Computed values

HSE06-D3(BJ)//r2SCAN+rVV10 run on GaN(10-10), with one NH2 on each top Ga and one H on each top N, etch step *NH + HBr(g) → Br (held as an anion, near the surface but with no covalent bond to it) + *NH-H (HBr splitting its H-Br bond), 0.99 nm² cell (remark: not checked against measurements) finished: reaction energy from separated reactants to product = 0.46 eV
HSE06 hybrid DFT run on m-HfO2, tungsten dopant on a hafnium site paired with a hydrogen interstitial defect, net magnetization 1 μB (q = 0), 2 μB (q = -1) (remark: the host also self-traps holes; such values missed their lab check) finished: emission FWHM at 0 K for hole capture in charge state -1 = 0.52 eV
LAK on r2SCAN+rVV10 geometries run on 2H-WSe2 (P63/mmc) with Sb on 1% of the Se sites (3.2×10²⁰ cm⁻³), bulk layered crystal, periodic array of neutral dopants, at the undoped r2SCAN+rVV10 lattice, no spin-orbit coupling (remark: the same calculation in HSE06 missed its lab check) finished: c-axis optical mass m*_opt (undoped host, rigid bands, same hole concentration) = 0.886 m0, optical effective mass perpendicular to the c axis of the undoped host in the rigid-band approximation at the same hole concentration = 0.801 m0
HSE06 at r2SCAN's lattice run on ZB InP, magnesium dopant on an indium site paired with antisite phosphorus on the indium sublattice, charge +1, Cs symmetry, local vibrational mode: the 2nd highest of 12 found about its light atoms (remark: further local modes may be missing) finished: ω_harm (64-site cell, 1 k-point) = 399 cm⁻¹
PBEsol on rescaled r2SCAN geometries run on Os2Al3 (I4/mmm, #139), freestanding [110]-oriented nanowire, 0.77 nm in diameter,, modeled as a periodic Al9Os6 cell of 15 atoms finished: maximum magnetic moment per atomic site = 0.23 Bohr magnetons, lowest signed atom-resolved magnetic moment (positive along the largest moment) = 0.00 Bohr magnetons, sum of local magnetic moments per 15-atom cell = 0.98 Bohr magnetons
r2SCAN meta-GGA run on amorphous form of Ga2O3, Ga atom (bonded to 5 O; 4.00 Å from the defect) at an O vacancy (charge +2; the missing O was bonded to 3 Ga; nearest metals Ga at 1.9 Å, Ga at 2.2 Å, Ga at 2.9 Å, Ga at 3.0 Å and Ga at 3.2 Å) (remark: not checked against measurements; a learned potential made the glass; includes a lasting rearrangement of the glass; without the cell's charged background, about 0.2 eV higher per unit of positive charge; with the core hole its sign may differ) finished: initial-state Ga 1s core-level shift (CLS) from the mean Ga binding energy in the defect-free film = 0.18 eV, defect-induced initial-state shift in the Ga 1s binding energy of the same atom = 0.01 eV
PBEsol ΔSCF on r2SCAN+rVV10 geometries run on TiO2(101) (anatase, clean surface), Si atom (bonded to H and 3 Cl) of intact adsorbed SiHCl3, θ = 0.86 nm⁻² (remark: its lab check passed, but had no case like this; at best metastable, as a reacted form is lower) finished: Si 2p3/2 binding energy (referenced to the vacuum level of the adsorbate-free surface, calibrated to one measured line) = 108.69 eV
r2SCAN on r2SCAN+rVV10 geometries run on amorphous Y2O3, reaction Y-O + NH3 → Y-NH2 + H-O of one molecule with one Y-O bond, mean over 3 typical bonds (remark: the same calculation in r2SCAN+rVV10 missed its lab check on reaction energies; a learned potential made the glass; the search is unsure in glasses with a metal; many such bonds gave no path; at some sites the attacked bond doesn't fully break; includes a settling of the glass itself; at some sites it includes a lasting rearrangement of the glass) finished: ΔE_r with respect to the isolated gas molecule and the empty glass host (exothermic if < 0) = 1.16 eV
harmonic transition-state theory on optB88-vdW//rev-vdW-DF2 run on SiH3Cl(a) → SiH2Cl(a) + H(a) on Si-terminated t-MoSi2(112) predosed to a coverage of 19.4 Mo atoms/nm², 1.24 nm² surface supercell (remark: the same calculation in rev-vdW-DF2 missed its lab check on clean surfaces' barriers; an adsorbed state may be short-lived; it may split as it lands; the path may rise further; only an estimate, as no saddle converged) finished: log10 of the forward rate coefficient in s⁻¹ at 200 °C = 10.4, log10 of the forward rate coefficient in s⁻¹ at 300 °C = 10.7, log10 of the forward rate coefficient in s⁻¹ at 400 °C = 11.0
rev-vdW-DF2 run on bare (111)-oriented silver surface, ordered monolayer of the phosphonic acid C10H6F17O3P (R-PO(OH)2 → RPO3* + H2, R = 1H,1H,2H,2H-perfluorodecyl), molecules packed at 2.78 per nm², 1 to a cell (remark: not checked against measurements) finished: ΔE_rxn per molecule (vs uncoated surface + gas, negative if favourable) = -0.52 eV, reaction energy per unit area relative to the uncoated surface and gas-phase molecules (negative = favorable) = -1.4 eV/nm², substrate work function before coating = 4.77 eV
r2SCAN on HSE06 geometries run on cubic diamond (C), arsenic at a substitutional site paired with a carbon interstitial, charge 0, spin 1/2, about Cs symmetry, nucleus: C with 4 C at 1.38 to 1.55 Å, 1.38 Å from the atom with the most spin (remark: its atoms moved far from the named sites) finished: local spin population from Voronoi analysis = -0.002 electrons
HSE06//r2SCAN+rVV10 run on H adsorbed on clean GaAs(110), coverage 5.9 nm⁻², surface unit cell of 1.35 nm² (remark: r2SCAN+rVV10 missed its lab check on level shifts) finished: valence-band maximum (VBM) of the upper half-slab on the absolute vacuum scale = -5.22 eV, CBM of the slab's upper half vs. vacuum = -3.35 eV